Simulation summary

LuH3O3 in P63, -3% biaxial strain in the (11-20) plane
functional: PET-MAD-S 1.6 (machine-learned potential)
remark: doubtful
E_strain: 6.994 meV/atom
avg. in-plane stress (+ = tension): -4.231 GPa

zincblende copper(I) chloride, +1% [001] uniaxial strain
functional: MACE-MPA-0 (machine-learned potential)
E_strain: 0.104 meV/atom
axial stress under uniaxial loading (tensile positive): 0.160 GPa